Calculated properties

According to PBE+D3(BJ), Janus SnSSe (P3m1) (at 0.5 GPa) has a lattice constant a of 3.747 Å, a unit-cell edge length c of 5.834 Å, a mass per unit volume of 5.379 g cm⁻³, a mean NN distance of 2.640 Å, a shortest Sn–neighbor distance in the first coordination shell of 2.611 Å and a maximum distance from Sn to its first-shell neighbors of 2.696 Å.
According to PBE, the silver indium chromium oxide AgInCr$_{2}$O$_{8}$ (I-4) (under biaxial strain of +0.8% in the (001) plane) (remark: doubtful) has a lattice constant a of 4.999 Å, a unit-cell edge length c of 11.50 Å, a mass per unit volume of 5.254 g cm⁻³, a mean NN distance of 1.794 Å, a shortest Ag–neighbor distance in the first coordination shell of 2.448 Å and a maximum distance from Ag to its first-shell neighbors of 2.498 Å.
According to PBEsol, NiZnInBi (P3m1) has a lattice constant a of 4.276 Å, a unit-cell edge length c of 5.015 Å, a mass per unit volume of 9.365 g cm⁻³, a mean NN distance of 2.562 Å, a shortest Bi–neighbor distance in the first coordination shell of 2.697 Å and a maximum distance from Bi to its first-shell neighbors of 3.256 Å.
In the lab, unstrained SnO2 (P42/mnm) shows a = 4.74 Å. In the lab, unstrained SnO2 (cassiterite, P42/mnm) shows a density of 6.992 g/cm³ (299 K, X-ray diffraction). At the PBE level, rutile tin dioxide (under biaxial strain of +1% in the (001) plane) shows a lattice constant a of 4.880 Å, a unit-cell edge length c of 3.221 Å, a mass per unit volume of 6.524 g cm⁻³, a mean NN distance of 2.091 Å, a shortest Sn–neighbor distance in the first coordination shell of 2.091 Å and a maximum distance from Sn to its first-shell neighbors of 2.117 Å.
According to PBEsol, Pb2HfRuO6 (#225) has a lattice constant a of 8.023 Å, a mass per unit volume of 10.16 g cm⁻³, a mean NN distance of 2.146 Å, a shortest Ru–neighbor distance in the first coordination shell of 1.962 Å and a maximum distance from Ru to its first-shell neighbors of 1.962 Å.
According to LDA, the Fe-Pt-Ni compound Fe$_{5}$Pt$_{3}$Ni$_{2}$ (P2/m) has a lattice constant a of 6.279 Å, a lattice parameter b of 2.608 Å, a unit-cell edge length c of 7.648 Å, a mass per unit volume of 13.49 g cm⁻³, a mean NN distance of 2.481 Å and a lattice parameter β (conventional cell) of 105.2 deg.
At the PBE level, the barium zirconium titanium oxide Ba$_{3}$ZrTi$_{2}$O$_{9}$ (Amm2) shows a lattice constant a of 4.101 Å, a lattice parameter b of 17.49 Å, a unit-cell edge length c of 5.853 Å, a mass per unit volume of 5.878 g cm⁻³, a mean NN distance of 2.135 Å and a shortest Zr–neighbor distance in the first coordination shell of 2.049 Å.
In the lab, unstrained ZnSiO3 (ilmenite, R-3) shows a density of 5.253 g/cm³ (X-ray density, powder X-ray diffraction). At the PBEsol level, ZnSiO3 (C2/m) (-2.25% uniaxial strain along [010]) shows a lattice constant a of 12.32 Å, a lattice parameter b of 2.755 Å, a unit-cell edge length c of 5.711 Å, a mass per unit volume of 5.025 g cm⁻³, a mean NN distance of 1.766 Å and a shortest Zn–neighbor distance in the first coordination shell of 1.894 Å.
At the PBE+U level, the sodium yttrium vanadium oxide NaYV$_{2}$O$_{6}$ (Pmn2$_{1}$) shows a lattice constant a of 7.692 Å, a lattice parameter b of 5.488 Å and a unit-cell edge length c of 5.243 Å.
According to PBE, Zr$_{2}$HfCN$_{2}$ (C2) (+1.2% [010] uniaxial strain) has a lattice constant a of 5.635 Å, a lattice parameter b of 9.916 Å, a unit-cell edge length c of 5.636 Å, a mass per unit volume of 8.967 g cm⁻³, a mean NN distance of 2.287 Å and a shortest N–neighbor distance in the first coordination shell of 2.273 Å.
According to PBE, the lutetium aluminum oxide LuAl$_{3}$O$_{6}$ (R3) has a lattice constant a of 5.052 Å, a unit-cell edge length c of 13.42 Å, a mass per unit volume of 5.910 g cm⁻³, a mean NN distance of 1.921 Å, a shortest Lu–neighbor distance in the first coordination shell of 2.133 Å and a maximum distance from Lu to its first-shell neighbors of 2.364 Å.
According to PBEsol, the Ta-Os-Fe-Ir compound Ta$_{4}$OsFe$_{2}$Ir (R-3m) has a lattice constant a of 4.404 Å, a unit-cell edge length c of 21.57 Å, a mass per unit volume of 16.75 g cm⁻³, a mean NN distance of 2.683 Å, a shortest Os–neighbor distance in the first coordination shell of 2.672 Å and a maximum distance from Os to its first-shell neighbors of 2.690 Å.
At the PBE level, the Zr-Mn-Bi compound Zr$_{3}$Mn$_{3}$Bi$_{2}$ (R32) (moments aligned ferromagnetically) shows a lattice constant a of 7.864 Å, a unit-cell edge length c of 8.908 Å, a mass per unit volume of 8.944 g cm⁻³ and a mean NN distance of 2.786 Å.
According to PBE, Sn$_{2}$Hf$_{4}$SiGeO$_{16}$ (Pmmm) (-1% [010] uniaxial strain) has a lattice constant a of 6.291 Å, a lattice parameter b of 6.639 Å, a unit-cell edge length c of 6.734 Å, a mass per unit volume of 7.724 g cm⁻³, a mean NN distance of 1.956 Å and a shortest Si–neighbor distance in the first coordination shell of 1.855 Å.
When unstrained ZrS2 (C6 (CdI2 type), P-3m1) is measured, the density is 3.87 g/cm³ (298 K). At the PBEsol level, zirconium disulfide (P2$_{1}$/c) (+0.75% [001] uniaxial strain) shows a lattice constant a of 6.046 Å, a lattice parameter b of 6.326 Å, a unit-cell edge length c of 6.346 Å, a mass per unit volume of 4.309 g cm⁻³, a mean NN distance of 2.519 Å and a shortest Zr–neighbor distance in the first coordination shell of 2.472 Å.
According to PBE, V3Fe8Al (P3m1) has a lattice constant a of 4.661 Å and a unit-cell edge length c of 7.600 Å.
Experimentally, ZnS (P63mc) has a = 3.82, c = 24.96 Å (8H). Experimentally, ZnS (phase not stated) has a density of 4.09 g/cm³ (300 K). At the PBE level, 8H-zinc sulfide (P6$_{3}$mc) shows a lattice constant a of 3.849 Å, a unit-cell edge length c of 25.17 Å, a mass per unit volume of 4.008 g cm⁻³ and a mean NN distance of 2.358 Å.
In the lab, ZrO2 (cubic, Fm-3m) at ambient pressure shows a density of 6.09 g/cm³ (approximate). In the lab, ZrO2 (fluorite, Fm-3m) at ambient pressure shows a = 5.07 Å. At the PBE level, cubic zirconia (at p = 6 GPa) shows a lattice constant a of 5.061 Å, a mass per unit volume of 6.312 g cm⁻³, a mean NN distance of 2.192 Å, a shortest Zr–neighbor distance in the first coordination shell of 2.192 Å, a maximum distance from Zr to its first-shell neighbors of 2.192 Å and a dilatation ΔV/V of -2.369 %.
At the PBEsol level, ordered MgS$_{0.5}$Se$_{0.5}$ (P-4m2) shows a lattice constant a of 4.098 Å, a unit-cell edge length c of 5.783 Å, a mass per unit volume of 2.730 g cm⁻³, a mean NN distance of 2.486 Å, a shortest S–neighbor distance in the first coordination shell of 2.464 Å and a maximum distance from S to its first-shell neighbors of 2.464 Å.
According to PBE, ordered In$_{0.25}$Ga$_{0.75}$As (Cm) (under biaxial strain of +1.6% in the (100) plane) has a lattice constant a of 15.38 Å, a lattice parameter b of 4.205 Å, a unit-cell edge length c of 7.287 Å, a mass per unit volume of 4.986 g cm⁻³, a mean NN distance of 2.533 Å and a shortest As–neighbor distance in the first coordination shell of 2.502 Å.
At the PBE level, PdAu3 (C2/m) (+0.8% biaxial strain in the (100) plane) shows a lattice constant a of 9.479 Å, a lattice parameter b of 2.989 Å, a unit-cell edge length c of 9.986 Å, a mass per unit volume of 16.69 g cm⁻³, a mean NN distance of 2.858 Å and a shortest Pd–neighbor distance in the first coordination shell of 2.856 Å.
According to PBE, the lutetium tantalum niobium oxide Lu$_{2}$TaNbO$_{8}$ (P2) (-1.5% [100] uniaxial strain) has a lattice constant a of 5.023 Å, a lattice parameter b of 5.535 Å, a unit-cell edge length c of 5.295 Å, a mass per unit volume of 8.520 g cm⁻³, a mean NN distance of 1.974 Å and a shortest Lu–neighbor distance in the first coordination shell of 2.252 Å.
According to PBE+U, the thulium gadolinium cobalt phosphide TmGdCo$_{12}$P$_{7}$ (P-6) has a lattice constant a of 9.003 Å and a unit-cell edge length c of 3.580 Å.
At the rev-vdW-DF2 level, Al$_{4}$In$_{2}$N$_{5}$Sb (P3m1) (under biaxial strain of -1% in the (0001) plane) shows a lattice constant a of 3.174 Å, a unit-cell edge length c of 19.74 Å, a mass per unit volume of 5.105 g cm⁻³, a mean NN distance of 2.024 Å, a shortest Sb–neighbor distance in the first coordination shell of 2.759 Å and a maximum distance from Sb to its first-shell neighbors of 2.759 Å.
According to PBEsol, Ni$_{6}$Co$_{2}$Si$_{3}$Ge (P3m1) (at p = 5 GPa) has a lattice constant a of 3.862 Å, a unit-cell edge length c of 9.770 Å, a mass per unit volume of 8.249 g cm⁻³, a mean NN distance of 2.294 Å, a shortest Si–neighbor distance in the first coordination shell of 2.232 Å and a maximum distance from Si to its first-shell neighbors of 2.570 Å.
At the PBE+U level, the cesium silver manganese oxide CsAgMnO$_{3}$ (Cmcm) shows a lattice constant a of 6.131 Å, a lattice parameter b of 11.20 Å and a unit-cell edge length c of 5.676 Å.
According to PBE, ordered NbAs$_{0.5}$P$_{0.5}$ (Cm) (-1.6% [100] uniaxial strain) has a lattice constant a of 11.88 Å, a lattice parameter b of 3.429 Å, a unit-cell edge length c of 10.24 Å, a mass per unit volume of 7.253 g cm⁻³, a mean NN distance of 2.554 Å and a shortest Nb–neighbor distance in the first coordination shell of 2.514 Å.
At the PBEsol level, the hafnium niobium nitride HfNb$_{4}$N$_{5}$ (Immm) shows a lattice constant a of 3.098 Å, a lattice parameter b of 4.362 Å, a unit-cell edge length c of 15.83 Å, a mass per unit volume of 9.629 g cm⁻³, a mean NN distance of 2.181 Å and a shortest Hf–neighbor distance in the first coordination shell of 2.173 Å.
At the PBE+D3(BJ) level, Rb$_{5}$PI$_{2}$ (P4/mmm) (at p = 2 GPa) shows a lattice constant a of 5.590 Å, a unit-cell edge length c of 11.63 Å, a mass per unit volume of 3.253 g cm⁻³, a mean NN distance of 3.397 Å, a shortest P–neighbor distance in the first coordination shell of 3.541 Å and a maximum distance from P to its first-shell neighbors of 3.541 Å.
In the lab, VO2 (P21/c) shows a density of 4.65 g/cm³. According to PBEsol, VO2 (Pnma) has a lattice constant a of 5.867 Å, a lattice parameter b of 3.794 Å, a unit-cell edge length c of 8.400 Å, a mass per unit volume of 2.946 g cm⁻³, a mean NN distance of 1.790 Å and a shortest V–neighbor distance in the first coordination shell of 1.754 Å.
At the PBEsol level, the Mn-Cu compound MnCu$_{3}$ (Cmmm) (-0.75% [010] uniaxial strain) (remark: not the ground state) shows a lattice constant a of 5.184 Å, a lattice parameter b of 7.098 Å, a unit-cell edge length c of 2.591 Å, a mass per unit volume of 8.554 g cm⁻³, a mean NN distance of 2.551 Å and a shortest Cu–neighbor distance in the first coordination shell of 2.551 Å.
According to PBE, the Ta-Ni-Al compound TaNiAl$_{2}$ (I-4m2) (-3% [001] uniaxial strain) has a lattice constant a of 3.847 Å, a unit-cell edge length c of 7.922 Å, a mass per unit volume of 8.315 g cm⁻³, a mean NN distance of 2.721 Å, a shortest Ta–neighbor distance in the first coordination shell of 2.721 Å and a maximum distance from Ta to its first-shell neighbors of 2.761 Å.